Relaxed structures from a DFT study of one Cl atom on free-standing monolayer 1H-MoS2 with O in place of one S of the upper face

They can include metastable forms, forms that only their symmetry keeps from distorting, and reference structures, such as a clean host or a free molecule. Many lattices were held, and may come from another functional. Learned potentials proposed many of the starting structures, and made any amorphous part.

A sheet (1 Cl, 27 Mo, 1 O and 53 S atoms, net moment 1 μB), relaxed in r2SCAN+rVV10:
82
Lattice="14.2902 8.2505 0 -14.2902 8.2505 0 0 0 17" pbc="T T F"
S 0.018 16.48 5.706
S -1.579 2.724 5.854
S 1.616 2.724 5.852
S -6.334 5.482 5.895
S -3.16 5.481 5.888
S 0.018 5.487 5.874
S 3.195 5.476 5.891
S 6.37 5.483 5.896
S -11.1 8.244 5.852
S -7.925 8.235 5.89
S -4.746 8.234 5.898
S -1.571 8.231 5.894
S 1.608 8.233 5.893
S 4.783 8.232 5.9
S 7.962 8.236 5.895
S 11.135 8.243 5.854
S -9.504 10.984 5.886
S -6.333 10.981 5.896
S -3.155 10.983 5.891
S 0.018 10.976 5.884
S 3.19 10.982 5.891
S 6.368 10.981 5.896
S 9.539 10.984 5.886
S -4.749 13.73 5.879
S -1.56 13.726 5.852
S 1.595 13.725 5.85
S 4.783 13.73 5.877
Mo -3.155 3.639 7.44
Mo 0.023 3.636 7.415
Mo 3.186 3.63 7.44
Mo -7.93 6.401 7.447
Mo -1.568 6.39 7.447
Mo 1.604 6.393 7.445
Mo -12.749 9.112 7.362
Mo 12.787 9.101 7.364
Mo -9.528 9.15 7.439
Mo 9.565 9.152 7.442
Mo -4.74 11.903 7.449
Mo -1.559 11.912 7.438
Mo 1.595 11.912 7.438
Mo 4.774 11.905 7.448
Mo -3.142 14.656 7.415
Mo 0.02 14.717 7.361
Mo 3.176 14.658 7.412
Mo -4.744 6.398 7.453
Mo 4.78 6.394 7.456
Mo 7.965 6.401 7.45
Mo -6.339 9.149 7.455
Mo 0.018 9.149 7.452
Mo 6.374 9.149 7.457
Mo -3.155 9.152 7.455
Mo 3.192 9.152 7.455
Mo -7.922 11.898 7.454
Mo 7.957 11.898 7.454
O 0.019 16.475 8.45
S -1.541 2.679 8.932
S 1.576 2.663 8.97
S -6.339 5.485 9.011
S -3.154 5.469 9.006
S 0.022 5.457 8.995
S 3.184 5.463 9.006
S 6.375 5.482 9.012
S -11.172 8.237 8.966
S -7.943 8.234 9.006
S -4.746 8.233 9.013
S -1.568 8.225 9.011
S 1.604 8.227 9.01
S 4.781 8.231 9.014
S 7.978 8.235 9.009
S 11.202 8.231 8.972
S -9.521 10.974 9.005
S -6.33 10.985 9.012
S -3.144 10.998 9.007
S 0.018 10.995 9.004
S 3.18 10.998 9.006
S 6.364 10.987 9.012
S 9.555 10.976 9.008
S -4.72 13.745 8.997
S 4.754 13.748 8.995
S -1.527 13.79 8.967
S 1.565 13.79 8.966
Cl -1.524 3.228 11.294

A sheet (1 Cl, 27 Mo, 1 O and 53 S atoms, net moment 1 μB), relaxed in r2SCAN+rVV10:
82
Lattice="14.2902 8.2505 0 -14.2902 8.2505 0 0 0 17" pbc="T T F"
S 0.003 0 5.698
S -1.596 2.744 5.846
S 1.597 2.743 5.844
S -11.114 8.261 5.843
S 11.116 8.261 5.848
S -1.577 13.744 5.846
S 1.575 13.745 5.845
S -4.769 2.753 5.88
S 4.769 2.753 5.877
S -9.524 5.497 5.87
S -6.351 5.501 5.891
S -3.178 5.495 5.888
S 0 5.505 5.871
S 3.177 5.497 5.884
S 6.352 5.502 5.89
S 9.522 5.496 5.871
S -4.763 8.249 5.894
S -1.591 8.248 5.89
S 1.588 8.25 5.889
S 4.761 8.249 5.893
S -7.94 8.252 5.885
S 7.938 8.251 5.885
S -6.351 10.997 5.888
S -3.172 11.001 5.887
S -0.001 10.995 5.879
S 3.171 11.001 5.885
S 6.35 10.999 5.891
Mo -1.513 0.882 7.354
Mo -3.168 3.647 7.435
Mo 0.001 3.649 7.407
Mo 3.168 3.65 7.43
Mo -6.351 3.667 7.449
Mo 6.351 3.666 7.446
Mo -11.132 6.426 7.405
Mo -7.948 6.419 7.442
Mo -1.586 6.408 7.443
Mo 1.585 6.409 7.441
Mo 4.761 6.413 7.45
Mo 7.948 6.419 7.443
Mo -12.761 9.13 7.353
Mo -9.544 9.168 7.43
Mo -6.356 9.167 7.45
Mo -0.001 9.167 7.447
Mo 3.172 9.17 7.45
Mo 6.352 9.166 7.45
Mo 9.537 9.169 7.435
Mo -4.76 11.921 7.442
Mo -1.576 11.932 7.434
Mo 1.576 11.932 7.432
Mo 4.756 11.923 7.442
Mo -3.161 14.67 7.41
Mo 0 14.741 7.355
Mo -4.763 6.413 7.451
Mo -3.173 9.17 7.451
O -14.282 8.253 8.441
S 11.181 8.254 8.925
S -4.753 2.745 9.003
S -1.552 2.69 8.963
S 1.558 2.683 8.958
S 4.751 2.742 8.996
S -9.556 5.516 8.989
S -6.359 5.502 9.007
S -3.168 5.479 9.002
S 0.001 5.47 8.989
S 3.167 5.479 9
S 6.357 5.5 9.006
S -1.586 8.244 9.006
S 1.585 8.244 9.005
S 4.761 8.249 9.009
S -11.187 8.255 8.958
S -7.962 8.253 9
S -4.764 8.25 9.01
S 7.954 8.253 9.004
S -6.349 11.004 9.006
S -3.163 11.017 9.002
S 0.001 11.013 8.999
S 3.161 11.018 9.001
S 6.345 11.004 9.006
S -4.738 13.76 8.992
S -1.542 13.81 8.964
S 1.545 13.812 8.959
Cl 10.814 8.005 11.302

A sheet (1 Cl, 27 Mo, 1 O and 53 S atoms, net moment 1 μB), relaxed in r2SCAN+rVV10:
82
Lattice="14.2902 8.2505 0 -14.2902 8.2505 0 0 0 17" pbc="T T F"
S 0.02 16.483 5.691
S -1.577 2.728 5.84
S 1.618 2.729 5.837
S -11.097 8.248 5.837
S 11.135 8.246 5.839
S -1.558 13.729 5.838
S 1.598 13.728 5.836
S -6.333 5.486 5.883
S -3.159 5.485 5.877
S 0.019 5.492 5.864
S 3.196 5.483 5.88
S 6.37 5.488 5.883
S -7.923 8.238 5.878
S -4.745 8.238 5.887
S -1.57 8.235 5.883
S 1.609 8.237 5.883
S 4.783 8.236 5.888
S 7.961 8.24 5.882
S -9.503 10.989 5.872
S -6.332 10.985 5.882
S -3.154 10.986 5.878
S 0.019 10.979 5.871
S 3.191 10.986 5.878
S 6.368 10.985 5.885
S 9.539 10.988 5.873
S -4.75 13.734 5.865
S 4.785 13.734 5.864
Mo -12.747 9.116 7.347
Mo 12.788 9.105 7.348
Mo 0.022 14.721 7.346
Mo -3.156 3.642 7.426
Mo 0.025 3.639 7.402
Mo 3.189 3.635 7.426
Mo -7.929 6.405 7.435
Mo -4.744 6.401 7.442
Mo -1.568 6.393 7.436
Mo 1.605 6.397 7.436
Mo 4.781 6.399 7.444
Mo 7.966 6.405 7.437
Mo -9.526 9.155 7.424
Mo -6.338 9.153 7.442
Mo -3.155 9.156 7.443
Mo 0.019 9.153 7.44
Mo 3.192 9.156 7.444
Mo 6.374 9.153 7.445
Mo 9.565 9.155 7.428
Mo -7.921 11.903 7.439
Mo -4.739 11.908 7.435
Mo -1.558 11.916 7.425
Mo 1.596 11.916 7.424
Mo 4.775 11.909 7.436
Mo 7.957 11.901 7.442
Mo -3.141 14.66 7.4
Mo 3.177 14.662 7.398
O 0.021 16.48 8.435
S -1.542 2.674 8.914
S 1.581 2.667 8.956
S -6.34 5.488 8.999
S -3.153 5.47 8.996
S 0.021 5.459 8.986
S 3.187 5.466 8.995
S 6.376 5.487 9
S -11.17 8.241 8.951
S -7.942 8.238 8.993
S -4.746 8.238 9.001
S -1.567 8.23 8.999
S 1.605 8.232 8.999
S 4.782 8.236 9.003
S 7.979 8.239 8.996
S 11.204 8.234 8.957
S -9.519 10.978 8.991
S -6.329 10.99 8.998
S -3.143 11.002 8.994
S 0.019 11 8.991
S 3.181 11.003 8.994
S 6.364 10.991 9
S 9.555 10.979 8.995
S -4.719 13.749 8.983
S -1.526 13.795 8.952
S 1.566 13.796 8.952
S 4.754 13.753 8.982
Cl -1.612 2.994 11.309

A sheet (1 Cl, 27 Mo, 1 O and 53 S atoms, net moment 1 μB), relaxed in r2SCAN+rVV10:
82
Lattice="14.2902 8.2505 0 -14.2902 8.2505 0 0 0 17" pbc="T T F"
Cl 0.003 0.671 5.69
S -0.002 0.014 8.024
S -1.605 2.757 8.142
S 1.601 2.757 8.141
S -11.112 8.269 8.139
S 11.11 8.269 8.139
S -1.581 13.746 8.143
S 1.578 13.745 8.143
S -4.77 2.762 8.177
S 4.768 2.762 8.177
S -9.525 5.505 8.17
S -6.352 5.509 8.189
S -3.179 5.506 8.186
S -0.001 5.511 8.171
S 3.176 5.506 8.185
S 6.35 5.509 8.189
S 9.523 5.505 8.17
S -7.94 8.261 8.184
S -4.764 8.257 8.195
S -1.591 8.256 8.191
S 1.588 8.256 8.191
S 4.762 8.257 8.195
S 7.937 8.26 8.183
S -6.35 11.007 8.189
S -3.174 11.005 8.186
S -0.001 10.999 8.179
S 3.172 11.004 8.185
S 6.348 11.006 8.189
Mo -1.534 0.894 9.649
Mo 1.531 0.895 9.649
Mo -6.353 3.673 9.746
Mo -3.17 3.659 9.732
Mo -0.002 3.652 9.705
Mo 3.167 3.66 9.732
Mo 6.351 3.674 9.746
Mo -11.135 6.434 9.704
Mo -7.948 6.427 9.741
Mo -1.588 6.415 9.743
Mo 1.585 6.415 9.743
Mo 7.946 6.427 9.741
Mo 11.132 6.435 9.703
Mo -9.545 9.176 9.729
Mo -0.001 9.173 9.748
Mo 6.354 9.175 9.75
Mo 9.542 9.175 9.728
Mo -4.758 11.93 9.742
Mo -1.579 11.936 9.732
Mo 1.577 11.936 9.732
Mo 4.755 11.929 9.742
Mo -0.001 14.734 9.656
Mo -4.764 6.42 9.751
Mo 4.761 6.42 9.751
Mo -6.356 9.176 9.75
Mo -3.174 9.177 9.752
Mo 3.172 9.176 9.752
O -0.001 0.008 10.736
S -4.753 2.748 11.296
S -1.558 2.69 11.259
S 1.555 2.691 11.259
S 4.75 2.749 11.296
S -9.557 5.524 11.287
S -6.36 5.508 11.305
S -3.169 5.487 11.302
S -0.001 5.473 11.289
S 3.167 5.488 11.302
S 6.358 5.508 11.305
S 9.555 5.525 11.286
S 1.584 8.25 11.307
S -11.189 8.265 11.256
S -7.962 8.261 11.299
S -4.765 8.257 11.31
S -1.586 8.25 11.307
S 4.763 8.256 11.309
S 7.96 8.261 11.299
S 11.186 8.264 11.256
S -6.348 11.013 11.305
S -3.164 11.025 11.302
S -0.001 11.021 11.298
S 3.162 11.024 11.302
S 6.345 11.012 11.305
S -1.549 13.817 11.26
S 1.546 13.816 11.261

A sheet (1 Cl, 27 Mo, 1 O and 53 S atoms, net moment 1 μB), relaxed in r2SCAN+rVV10:
82
Lattice="14.2902 8.2505 0 -14.2902 8.2505 0 0 0 17" pbc="T T F"
Cl -1.615 13.973 5.733
S 0.001 0.012 7.958
S -1.599 2.749 8.104
S -4.77 2.762 8.137
S 1.596 2.752 8.103
S 4.766 2.76 8.136
S -9.524 5.506 8.129
S -6.353 5.509 8.148
S -3.179 5.504 8.144
S -0.002 5.511 8.129
S 3.175 5.504 8.144
S 6.348 5.51 8.147
S 9.518 5.507 8.128
S -11.118 8.27 8.104
S -7.943 8.261 8.144
S -1.591 8.256 8.147
S 1.589 8.256 8.147
S 7.939 8.261 8.144
S 11.112 8.273 8.103
S -6.351 11.007 8.147
S -3.177 11.003 8.142
S 0.002 10.999 8.134
S 3.17 11.009 8.143
S 6.348 11.007 8.148
S 1.579 13.755 8.102
S -4.766 8.256 8.152
S 4.762 8.258 8.152
S -1.579 13.76 8.153
Mo -1.526 0.886 9.615
Mo 1.522 0.89 9.614
Mo 0.006 14.755 9.616
Mo -6.353 3.674 9.705
Mo -3.17 3.658 9.691
Mo -0.002 3.655 9.665
Mo 3.167 3.658 9.691
Mo 6.348 3.674 9.704
Mo -11.132 6.433 9.665
Mo -7.949 6.427 9.701
Mo -4.763 6.42 9.709
Mo -1.587 6.415 9.7
Mo 1.584 6.416 9.7
Mo 4.759 6.42 9.708
Mo 7.944 6.426 9.7
Mo 11.123 6.44 9.668
Mo -9.547 9.177 9.69
Mo -6.357 9.175 9.708
Mo -3.176 9.176 9.708
Mo 0.001 9.174 9.704
Mo 3.171 9.178 9.708
Mo 6.353 9.175 9.709
Mo 9.544 9.179 9.691
Mo -4.758 11.931 9.7
Mo -1.579 11.93 9.692
Mo 1.574 11.941 9.689
Mo 4.755 11.931 9.7
O 0 0.01 10.707
S -1.557 2.691 11.218
S 1.554 2.692 11.219
S -9.555 5.523 11.247
S -0.002 5.476 11.247
S 9.549 5.523 11.249
S -11.19 8.264 11.218
S 11.186 8.266 11.222
S -1.548 13.819 11.222
S 1.547 13.819 11.22
S -4.753 2.751 11.257
S 4.75 2.751 11.256
S -6.359 5.508 11.264
S -3.169 5.487 11.259
S 3.165 5.487 11.259
S 6.354 5.508 11.263
S -7.962 8.261 11.259
S -4.766 8.257 11.267
S -1.587 8.252 11.262
S 1.584 8.251 11.263
S 4.761 8.258 11.267
S 7.959 8.261 11.259
S -6.349 11.013 11.262
S -3.166 11.023 11.26
S 0 11.02 11.257
S 3.159 11.026 11.257
S 6.345 11.013 11.264

A sheet (1 Cl, 27 Mo, 1 O and 53 S atoms, net moment 1 μB), relaxed in r2SCAN+rVV10:
82
Lattice="14.2902 8.2505 0 -14.2902 8.2505 0 0 0 17" pbc="T T F"
Cl 11.112 8.37 5.732
S -14.282 8.247 7.96
S -1.589 2.742 8.104
S 1.601 2.739 8.106
S -4.766 2.753 8.136
S -6.346 5.499 8.148
S -3.172 5.492 8.145
S 0.005 5.5 8.131
S 3.182 5.492 8.144
S 6.356 5.498 8.148
S -7.937 8.249 8.144
S -1.585 8.245 8.148
S 1.594 8.245 8.148
S 7.941 8.249 8.143
S -11.111 8.258 8.104
S -9.518 10.999 8.137
S -6.346 10.994 8.148
S -3.167 10.996 8.144
S 0.005 10.99 8.136
S 3.176 10.997 8.144
S 6.354 10.995 8.148
S -4.764 13.741 8.13
S -1.569 13.739 8.103
S 1.58 13.743 8.104
S 4.771 13.745 8.13
S -4.759 8.246 8.153
S 4.766 8.246 8.152
S 11.123 8.259 8.156
Mo -1.511 0.88 9.619
Mo -12.76 9.125 9.615
Mo 0.004 14.738 9.615
Mo -3.163 3.644 9.692
Mo 0.005 3.645 9.668
Mo 3.173 3.646 9.692
Mo -6.346 3.664 9.706
Mo -11.127 6.423 9.665
Mo -7.943 6.415 9.701
Mo -4.757 6.409 9.709
Mo -1.581 6.404 9.701
Mo 1.591 6.404 9.702
Mo 4.766 6.409 9.709
Mo 7.952 6.416 9.701
Mo -9.541 9.165 9.691
Mo -6.351 9.163 9.709
Mo -3.169 9.166 9.709
Mo 0.004 9.163 9.705
Mo 3.177 9.167 9.709
Mo 6.358 9.163 9.709
Mo 9.541 9.17 9.694
Mo -7.935 11.912 9.705
Mo -4.755 11.917 9.701
Mo -1.57 11.926 9.691
Mo 1.581 11.928 9.691
Mo 4.761 11.919 9.701
Mo -3.154 14.663 9.67
O -14.283 8.246 10.708
S -1.55 2.683 11.223
S 1.561 2.679 11.22
S 0.005 5.466 11.249
S -11.183 8.251 11.219
S 11.192 8.251 11.224
S -1.539 13.805 11.222
S 1.55 13.808 11.218
S 4.74 13.762 11.248
S -4.747 2.741 11.26
S -6.353 5.498 11.265
S -3.163 5.475 11.259
S 3.172 5.476 11.26
S 6.362 5.497 11.264
S -7.957 8.249 11.259
S -4.759 8.246 11.268
S -1.581 8.24 11.264
S 1.59 8.241 11.264
S 4.766 8.246 11.268
S 7.961 8.249 11.262
S -9.535 10.989 11.257
S -6.344 11 11.264
S -3.158 11.013 11.259
S 0.005 11.01 11.257
S 3.166 11.014 11.259
S 6.351 11.001 11.264
S -4.734 13.759 11.251

A sheet (1 Cl, 27 Mo, 1 O and 53 S atoms, net moment 1 μB), relaxed in r2SCAN+rVV10:
82
Lattice="14.2902 8.2505 0 -14.2902 8.2505 0 0 0 17" pbc="T T F"
Cl 0.002 0.726 5.7
S -0.001 0.027 8.019
S -1.604 2.763 8.136
S 1.603 2.763 8.137
S -11.113 8.276 8.132
S 11.11 8.277 8.132
S -1.581 13.754 8.134
S 1.578 13.754 8.134
S -4.769 2.769 8.169
S 4.767 2.769 8.168
S -9.525 5.512 8.161
S -6.352 5.515 8.18
S -3.179 5.51 8.178
S -0.002 5.515 8.163
S 3.176 5.511 8.177
S 6.35 5.514 8.179
S 9.523 5.512 8.161
S -7.94 8.266 8.174
S -4.764 8.261 8.185
S -1.59 8.261 8.181
S 1.588 8.261 8.18
S 4.762 8.263 8.185
S 7.938 8.266 8.174
S -6.351 11.012 8.179
S -3.173 11.011 8.175
S -0.001 11.006 8.169
S 3.171 11.012 8.175
S 6.349 11.013 8.179
Mo -1.534 0.903 9.644
Mo 1.532 0.902 9.644
Mo -0.001 14.744 9.647
Mo -6.353 3.68 9.737
Mo -3.17 3.665 9.726
Mo -0.001 3.659 9.699
Mo 3.168 3.665 9.725
Mo 6.351 3.68 9.736
Mo -11.134 6.441 9.696
Mo -7.948 6.433 9.732
Mo -4.763 6.425 9.742
Mo -1.588 6.421 9.735
Mo 1.585 6.421 9.734
Mo 4.761 6.426 9.741
Mo 7.945 6.433 9.732
Mo 11.132 6.441 9.695
Mo -9.544 9.182 9.72
Mo -6.356 9.181 9.74
Mo -3.174 9.182 9.741
Mo -0.001 9.179 9.738
Mo 3.171 9.183 9.741
Mo 6.354 9.181 9.74
Mo 9.542 9.182 9.721
Mo -4.758 11.935 9.731
Mo -1.579 11.943 9.722
Mo 1.577 11.943 9.722
Mo 4.755 11.936 9.732
O -0.001 0.015 10.731
S -11.187 8.27 11.249
S 11.185 8.27 11.249
S -1.558 2.698 11.255
S 1.556 2.698 11.255
S -4.754 2.755 11.288
S 4.752 2.755 11.287
S -9.557 5.53 11.277
S -6.36 5.514 11.296
S -3.169 5.495 11.295
S -0.001 5.481 11.281
S 3.167 5.495 11.293
S 6.357 5.514 11.295
S 9.554 5.53 11.277
S -7.961 8.267 11.29
S -4.765 8.262 11.3
S -1.587 8.257 11.297
S 1.585 8.257 11.297
S 4.763 8.263 11.299
S 7.959 8.266 11.29
S -6.347 11.019 11.295
S -3.164 11.03 11.291
S -0.001 11.028 11.288
S 3.161 11.031 11.291
S 6.345 11.019 11.295
S -1.548 13.824 11.251
S 1.545 13.824 11.251

A sheet (1 Cl, 27 Mo, 1 O and 53 S atoms, net moment 1 μB), relaxed in r2SCAN+rVV10:
82
Lattice="14.2902 8.2505 0 -14.2902 8.2505 0 0 0 17" pbc="T T F"
S -0.002 0.001 5.912
S -1.6 2.745 6.045
S 1.595 2.745 6.045
S -11.117 8.262 6.045
S 11.112 8.262 6.046
S -1.581 13.746 6.046
S 1.576 13.746 6.046
S -4.769 2.752 6.08
S 4.764 2.753 6.08
S -9.526 5.499 6.075
S -6.353 5.502 6.092
S -3.179 5.499 6.088
S -0.003 5.504 6.075
S 3.174 5.499 6.087
S 6.349 5.502 6.091
S 9.522 5.499 6.075
S -7.942 8.252 6.087
S -4.766 8.251 6.097
S -1.592 8.251 6.092
S 1.586 8.251 6.092
S 4.761 8.251 6.096
S 7.938 8.253 6.088
S -6.353 11 6.092
S -3.176 11.001 6.088
S -0.003 10.997 6.081
S 3.171 11.001 6.087
S 6.348 11 6.092
Mo -1.535 0.886 7.558
Mo 1.531 0.886 7.558
Mo -0.002 3.646 7.609
Mo -6.352 3.666 7.648
Mo -3.168 3.652 7.633
Mo 3.163 3.652 7.632
Mo 6.347 3.666 7.648
Mo -11.136 6.428 7.61
Mo -7.949 6.42 7.645
Mo -1.588 6.41 7.645
Mo 1.583 6.41 7.645
Mo 7.944 6.419 7.645
Mo 11.131 6.428 7.611
Mo -9.547 9.166 7.633
Mo -0.003 9.169 7.648
Mo 9.543 9.167 7.633
Mo -4.76 11.924 7.645
Mo -1.582 11.934 7.633
Mo 1.578 11.934 7.633
Mo 4.755 11.923 7.645
Mo -0.002 14.731 7.558
Mo -4.765 6.413 7.652
Mo 4.759 6.413 7.652
Mo -6.358 9.168 7.652
Mo -3.175 9.171 7.652
Mo 3.171 9.171 7.652
Mo 6.353 9.168 7.652
O -0.002 0.001 8.644
S -4.751 2.742 9.199
S -1.56 2.684 9.161
S 1.556 2.684 9.161
S 4.746 2.742 9.198
S -9.557 5.517 9.192
S -6.359 5.5 9.207
S -3.169 5.481 9.202
S -0.002 5.468 9.192
S 3.164 5.481 9.202
S 6.354 5.5 9.207
S 9.552 5.517 9.193
S -1.587 8.246 9.208
S 1.582 8.246 9.207
S -11.19 8.258 9.161
S -7.963 8.253 9.203
S -4.766 8.251 9.211
S 4.761 8.25 9.21
S 7.958 8.253 9.202
S 11.186 8.259 9.162
S -6.351 11.006 9.207
S -3.165 11.019 9.203
S -0.002 11.018 9.199
S 3.161 11.019 9.203
S 6.346 11.006 9.207
S -1.547 13.811 9.162
S 1.542 13.811 9.162
Cl -0.016 16.485 11.088
